Formula; Space group; System; Theory; Remark; Result
ZnGeN2; I-42d; -; HSE06 hybrid DFT; -; magnetic moment 0.00 μB per atom
In4LaBa2B4N4; P-6m2; -; a learned potential, on slabs that it relaxed and DFT didn't; -; "mean surface energy of the equilibrium shape, from slabs that a learned potential relaxed and DFT didn't 0.27 J/m²; share of the equilibrium shape on its main form of face, from slabs that a learned potential relaxed and DFT didn't 83 %; flatness of the equilibrium shape, from slabs that a learned potential relaxed and DFT didn't 9.53; elongation of the equilibrium shape, from slabs that a learned potential relaxed and DFT didn't 1; sphericity of the equilibrium shape, from slabs that a learned potential relaxed and DFT didn't 0.46"
CaLi4O3; R-3m; -; r2SCAN meta-GGA; -; electronic permittivity by r2SCAN 3.00
Mo7TaGe4Si12(101); I4/mmm; -; r2SCAN meta-GGA; -; surface energy 2.10 J/m²
Ca3MoO6; R3; -; r2SCAN meta-GGA; -; "shear modulus 55 GPa; Young's modulus 142 GPa"
TeSe5; C2; (11-1) surface; r²SCAN+rVV10; -; surface energy 0.26 J/m²
Na8SiO6; P63cm; -; HSE06 hybrid DFT; -; calculated least direct gap 3.60 eV
Cs2P2S6; Immm; -; HSE06 hybrid DFT; -; "calculated least direct gap 3.00 eV; calculated band gap with spin-orbit coupling 2.98 eV"
Au3AgPd4Ni2; C2/m; -; r2SCAN meta-GGA; -; "shear modulus 43 GPa; Young's modulus 117 GPa"
Ir3CoLi5; P-62m; -; r2SCAN meta-GGA; -; formation energy 0.02 eV per atom
Co8Fe3Si5; Pm-3m; -; r2SCAN meta-GGA; -; formation energy -0.40 eV per atom
WVCuO6; R3; -; r²SCAN+U; -; "density 6.48 g/cm³; energy above competing phases 87 meV/atom"
HfTiIr6; Fm-3m; -; r2SCAN meta-GGA; -; magnetic moment 0.00 μB per atom
WMoO6; P21/m; -; r²SCAN+U+rVV10; -; magnetic moment 0.00 μB per atom
Hf8Na2C7O2; R-3m; -; r²SCAN+rVV10; -; "density 10.44 g/cm³; energy above competing phases 24 meV/atom; cohesive energy 7.51 eV/atom; states at Fermi level 0.18 per eV per atom"
BeSb2; C2/c; -; r²SCAN+rVV10; -; bulk modulus 57 GPa
CoNiSi2; P21; pair: Co Ni; a learned potential, in random cells that it relaxed and DFT didn't; -; ordering energy by a learned potential, in cells that it relaxed and DFT didn't 2 meV per atom
Ca6La6Ga18GeO6S35; P1; -; HSE06 hybrid DFT; -; volume 22.1 Å³ per atom
IrTaB(102); Pnma; -; r2SCAN meta-GGA; -; work function 5.00 eV
Mg3Zn3Te3Se2S; P3m1; -; HSE06 hybrid DFT; -; calculated band gap 2.11 eV
OsSbO4; C2/c; -; r2SCAN meta-GGA; -; "shear modulus 82 GPa; Young's modulus 198 GPa"
Ba3Ca2As3; P63/mcm; (0001) surface; RPBE; -; adsorption energy of N by RPBE 0.33 eV
Cu2LiSbS4; I-42m; -; HSE06 hybrid DFT; -; "calculated least direct gap 1.51 eV; calculated band gap with spin-orbit coupling 1.49 eV; density 3.91 g/cm³; energy above competing phases -1 meV/atom"
Ga4Si9P10Te3; P42/mmc; -; r²SCAN+rVV10; -; magnetic moment 0.00 μB per atom
Hf4Sc4C7; P2/m; -; r2SCAN meta-GGA; the magnetic order is undecided; magnetic moment 0.06 μB per atom
PtBa3N; Cmcm; -; r2SCAN meta-GGA; -; magnetic moment 0.00 μB per atom
L10 AgPd(101); -; -; r²SCAN+rVV10; -; work function 4.93 eV
GaTa3; P4/nmm; -; r2SCAN meta-GGA; -; "density 14.52 g/cm³; cohesive energy 6.70 eV/atom; states at Fermi level 0.94 per eV per atom"
iron palladium (FePd); C2/m; -; r2SCAN meta-GGA; -; volume 13.7 Å³ per atom
AlInI3; P21/c; -; HSE06 hybrid DFT; -; "calculated least direct gap 3.17 eV; calculated band gap with spin-orbit coupling 3.04 eV"
Mg31HgSe31; P4mm; -; HSE06 hybrid DFT; -; calculated band gap with spin-orbit coupling 2.61 eV
V2O5·H2O; P1; -; r²SCAN+D4; -; "shear modulus 31 GPa; Young's modulus 77 GPa"